Simulation summary

Task: estimate the EAM (force field) result for the (001) surface of Nb (space group Im-3m) (11.4 Å film).
Answer: specific surface energy 2.36 J m⁻²
In experiments on Nb (Im-3m), the mean surface energy is 2.1 J/m² (high temperature, near melting point).

Task: estimate the PET-OMAD-S (machine-learned potential) result for the (010) face of MoNb (space group Cmmm, orthorhombic) (4.5 Å thick layer).
Answer: specific surface energy 2.50 J m⁻²

Task: estimate the DFT-LDA result for the (11-20) face of ZnHgTe2 (space group R3m, rhombohedral) (6.6 Å thick layer).
Answer: specific surface energy 0.33 J m⁻²

Task: estimate the revPBE result for the (001) face of C49 titanium disilicide (space group Cmcm, orthorhombic) (3.5 Å thick layer) (remark: doubtful: it includes the strain energy of another functional's geometry).
Answer: specific surface energy 1.64 J m⁻²

Task: estimate the SevenNet-l3i5 (machine-learned potential) result for the (010) face of Ga2AlInP4 (space group Cm, monoclinic) (4.0 Å thick layer).
Answer: specific surface energy 0.54 J m⁻²

Q: What does DFT (PBEsol) give for the (110) face of Ti2CN (space group P4/mmm, tetragonal) (8.5 Å thick layer)?
A: The specific surface energy is 1.62 J m⁻².

Q: What does DFT (PBEsol) give for the (001) face of fcc nickel (5.2 Å thick layer)?
A: The specific surface energy is 2.63 J m⁻².
Experiment gives Ni (Fm-3m) a mean surface energy of 1.94 J/m² (at melting point, in vacuum, zero creep).

Task: estimate the PBEsol+D3(BJ) result for the (001) surface of rock-salt CsCl (space group Fm-3m) (10.3 Å film).
Answer: specific surface energy 0.21 J m⁻²

Task: estimate the revPBE result for the (111) face of bcc tungsten (4.6 Å thick layer) (remark: doubtful: it includes the strain energy of another functional's geometry).
Answer: specific surface energy 3.40 J m⁻²
Experiment gives W (Im-3m) a mean surface energy of 2.9 J/m² (crystal-vapor).

Q: What does revPBE+D3(BJ) give for the (101) surface of Bi2O2Se (space group I4/mmm) (7.4 Å film) (remark: doubtful: it includes the strain energy of another functional's geometry)?
A: The specific surface energy is 1.03 J m⁻².

Q: What does PET-OMat-S (machine-learned potential) give for the (100) surface of CaNiGeH (space group P4/nmm) (5.9 Å film)?
A: The specific surface energy is 0.93 J m⁻².

Task: estimate the PET-OMat-S (machine-learned potential) result for the (001) face of B20 cobalt monosilicide (space group P213, cubic) (11.0 Å thick layer).
Answer: specific surface energy 1.88 J m⁻²

Q: What does SevenNet-0 (machine-learned potential) give for the (010) face of lautite (CuAsS) (space group Pnma, orthorhombic) (5.6 Å thick layer)?
A: The specific surface energy is 0.28 J m⁻².

Q: What does PET-MAD-S 1.6 (machine-learned potential) give for the (110) face of sphalerite-type cadmium selenide (4.3 Å thick layer)?
A: The specific surface energy is 0.31 J m⁻².

Task: estimate the DFT (PBE) result for the (10-10) face of Al3GaIn2N6 (space group P31m, trigonal) (4.9 Å thick layer).
Answer: specific surface energy 1.65 J m⁻²

Q: What does vdW-DF-cx give for the (110) face of TiSiGe (space group F222, orthorhombic) (6.4 Å thick layer) (remark: doubtful: it includes the strain energy of another functional's geometry)?
A: The specific surface energy is 1.86 J m⁻².